1. fcc Rh symmetric tilt Σ5 (210)/[001] GB with Zr solute, A = 0.81 nm² per solute: PBEsol (remark: the same calculation in r2SCAN missed its lab check) solute binding energy at the most stable site relative to a substitutional site in bulk Rh, negative if bound -0.70 eV
2. Ge segregant at the Ti-terminated Rh(111)/TiN(111) coincidence interface, 1.00 nm² of interface per solute atom, surface cell ratio 16:13, relative rotation 13.9°, residual TiN strain -0.4% / -0.4%: PBEsol (remark: not checked against measurements; an idealized interface, with no sites tried inside the TiN) solute binding energy at the most stable site relative to a substitutional site in bulk Rh, negative if bound -0.11 eV
3. Ru at the coincidence interface between Rh(111) and bcc Ta(110), interfacial solute density of one atom per 0.75 nm², 6:5 surface cells in coincidence at 19.5°, tantalum layer strained by -0.4% and -2.4%: r2SCAN (remark: not checked against measurements; an idealized interface, with no sites tried inside the Ta) solute binding energy at the most stable site relative to a substitutional site in bulk Rh, negative if bound 0.06 eV